Crystal	Symmetry	Case	Method	Result
A15 V3Ge	Pm-3n	+1.8% shear strain between [110] and [001]	DFT-HSE06	density of states within about 0.2 eV of the Fermi level 0.956 states/eV per atom; energy relative to the unstrained cell -0.261 meV/atom; shear stress 0.553 GPa
BiLuLa3Sb3	Amm2	+1.5% biaxial strain in the (001) plane, other dimensions held	DFT-r2SCAN	density of states within about 0.2 eV of the Fermi level 0.081 states/eV per atom; energy relative to the unstrained cell 5.852 meV/atom; mean in-plane stress, positive in tension 1.870 GPa